At the ωB97M-V//r²SCAN+rVV10 with a CCSD(T) cluster correction level, the reaction O-H* + SiMe3(OMe) + H2O → O-SiMe3* + MeOH + H2O (first ligand exchange) on α-cristobalite SiO2(101) with 4.9 single silanols per nm² (1.63 nm² cell) (remark: r2SCAN+rVV10 missed its lab check on barriers) shows a forward reaction barrier from the adsorbed state of 1.50 eV, an apparent activation energy (TS relative to the separated reactants) of 0.00 eV and a reverse barrier from the adsorbed products of 1.49 eV.

At the r²SCAN+rVV10 level, the etch step (*Si)SiBr3 → *SiBr + SiBr2(g) (SiBr2 leaving; once the site has reacted with 2 HBr) on (2×1)-reconstructed Si(100) carrying one Br on every dimer atom (surface unit cell of 1.18 nm²) (remark: this method missed its lab check on barriers; includes the strain of a crowded layer) shows a reaction barrier of 1.23 eV and a reverse barrier from the adsorbed products of 1.12 eV.